When Au2RhSc (100) [#139] (9.7-Å-thick slab) is calculated with DFT (PBEsol), the surface energy per unit area is 1.91 J m-2.